First-principles data

- gas-phase dissociative ionization e⁻ + SbCl3(NMe3) → SbCl2(NMe3) + Cl⁺ + 2 e⁻: r2SCAN-D4//ωB97X-D3(BJ) (remark: not checked against measurements) thermochemical threshold energy at 0 K 16.53 eV
- gas-phase dissociative ionization e⁻ + RuH(hfac)(CO)2 → Ru(hfac)(CO)2 + H⁺ + 2 e⁻, hfac: hexafluoroacetylacetonato: ωB97M-V//ωB97X-D3(BJ) (remark: not checked against measurements) thermochemical threshold energy at 0 K 16.24 eV
- ReI₄⁺ formation from gas-phase ReI₅ (e⁻ + ReI₅ → ReI₄⁺ + I + 2e⁻): CCSD(T)//ωB97X-D3(BJ) (remark: not checked against measurements) thermochemical threshold energy at 0 K 8.68 eV
- gas-phase ion-pair formation e⁻ + AsH2(SMe) → AsH2⁻ + SMe⁺ (rearranged) + e⁻: ωB97M-V//ωB97X-D3(BJ) (remark: not checked against measurements) thermochemical threshold energy at 0 K 9.09 eV
- gas-phase ion-pair formation e⁻ + MoO2Cl(NMe2) → MoO2Cl⁻ + NMe2⁺ (rearranged) + e⁻: ωB97M-V//ωB97X-D3(BJ) (remark: not checked against measurements; unsure, as CCSD(T) disagrees; a ground state's spin is unsure) thermochemical threshold energy at 0 K 6.73 eV
- gas-phase dissociative electron attachment e⁻ + NbF5(NHMe2) → NbF4(NHMe2) + F⁻: ωB97M-V//ωB97X-D3(BJ) (remark: not checked against measurements) thermochemical threshold energy at 0 K 2.03 eV
- the gas-phase dissociative electron attachment e⁻ + S(OEt)2 → S(OEt)⁻ + OEt: B2GP-PLYP-D3(BJ)//ωB97X-D3(BJ) (remark: not checked against measurements; a structure keeps a stray imaginary mode) thermochemical threshold energy at 0 K 1.05 eV
- gas-phase ion-pair formation e⁻ + Co(CO)2(NO)(NMe3) → Co(CO)2(NMe3)⁺ + NO⁻ + e⁻: PBE0-D3(BJ)//ωB97X-D3(BJ) (remark: not checked against measurements) thermochemical threshold energy at 0 K 7.52 eV
- gas-phase dissociative ionization e⁻ + SiF(NMe2)2 → Si(NMe2)2⁺ + F + 2 e⁻: CCSD(T)//ωB97X-D3(BJ) (remark: not checked against measurements) thermochemical threshold energy at 0 K 12.17 eV
- the gas-phase ion-pair formation e⁻ + Co(C2Me2)(CO)2(NO) → Co(C2Me2)(CO)2⁺ + NO⁻ + e⁻, C2Me2: 2-butyne: B2GP-PLYP-D3(BJ)//ωB97X-D3(BJ) (remark: not checked against measurements) thermochemical threshold energy at 0 K 7.59 eV
- dissociative (e,2e) reaction of gas-phase BH₂(NiPr₂) leading to neutral BH₂ and structurally rearranged NiPr₂⁺: PBE0-D3(BJ)//ωB97X-D3(BJ) (remark: not checked against measurements) thermochemical threshold energy at 0 K 10.07 eV
- the gas-phase ion-pair formation e⁻ + CuCp(PH3) → Cu(PH3)⁺ + Cp⁻ + e⁻: CCSD(T)//ωB97X-D3(BJ) (remark: not checked against measurements) thermochemical threshold energy at 0 K 8.03 eV
- the gas-phase dissociative ionization e⁻ + BCl2(SMe) → BCl2 + SMe⁺ (rearranged) + 2 e⁻: B2GP-PLYP-D3(BJ)//ωB97X-D3(BJ) (remark: not checked against measurements) thermochemical threshold energy at 0 K 12.29 eV
- gas-phase dissociative ionization e⁻ + SeH(OSiMe3) → SeH + OSiMe3⁺ (rearranged) + 2 e⁻: B2GP-PLYP-D3(BJ)//ωB97X-D3(BJ) (remark: not checked against measurements) thermochemical threshold energy at 0 K 8.61 eV
- gas-phase dissociative electron attachment e⁻ + GaMe(OSiMe3) → Ga(OSiMe3) + CH3⁻: CCSD(T)//ωB97X-D3(BJ) (remark: not checked against measurements) thermochemical threshold energy at 0 K 0.70 eV
- gas-phase dissociative ionization e⁻ + In(NMe2)3 → In(NMe2)2 + NMe2⁺ (rearranged) + 2 e⁻: r2SCAN-D4//ωB97X-D3(BJ) (remark: not checked against measurements) thermochemical threshold energy at 0 K 7.88 eV
- gas-phase dissociative ionization e⁻ + Si(NMe2)2(OH) → Si(NMe2)(OH) + NMe2⁺ (rearranged) + 2 e⁻: r2SCAN-D4//ωB97X-D3(BJ) (remark: not checked against measurements) thermochemical threshold energy at 0 K 7.89 eV
- gas-phase dissociative electron attachment e⁻ + Ru(acac)2(cod) → Ru(acac)2⁻ + cod, acac: acetylacetonato, cod: 1,5-cyclooctadiene: ωB97M-V//ωB97X-D3(BJ) (remark: not checked against measurements) thermochemical threshold energy at 0 K 1.28 eV
- gas-phase dissociative electron attachment e⁻ + AsMe2(OtBu) → AsMe(OtBu)⁻ + CH3: B2GP-PLYP-D3(BJ)//ωB97X-D3(BJ) (remark: not checked against measurements) thermochemical threshold energy at 0 K 1.93 eV
- gas-phase ion-pair formation e⁻ + MgH(NEt2) → MgH⁻ + NEt2⁺ (rearranged) + e⁻: PBE0-D3(BJ)//ωB97X-D3(BJ) (remark: not checked against measurements) thermochemical threshold energy at 0 K 7.23 eV
- gas-phase dissociative electron attachment e⁻ + Mg(OH)(Me-amd) → Mg(Me-amd)⁻ + OH, Me-amd: N,N'-dimethylacetamidinato: r2SCAN-D4//ωB97X-D3(BJ) (remark: not checked against measurements) thermochemical threshold energy at 0 K 4.31 eV
- gas-phase dissociative ionization e⁻ + Zr(NMe2)4 → Zr(NMe2)3 + NMe2⁺ (rearranged) + 2 e⁻: r2SCAN-D4//ωB97X-D3(BJ) (remark: not checked against measurements) thermochemical threshold energy at 0 K 9.50 eV
- gas-phase dissociative electron attachment e⁻ + Ti(GeH3)(NMe2)3 → Ti(GeH3)(NMe2)2 + NMe2⁻: ωB97M-V//ωB97X-D3(BJ) (remark: not checked against measurements) thermochemical threshold energy at 0 K 2.98 eV
- gas-phase ion-pair formation e⁻ + GeCl3(hfac) → GeCl2(hfac)⁺ + Cl⁻ + e⁻, hfac: hexafluoroacetylacetonato: B2GP-PLYP-D3(BJ)//ωB97X-D3(BJ) (remark: not checked against measurements) thermochemical threshold energy at 0 K 6.81 eV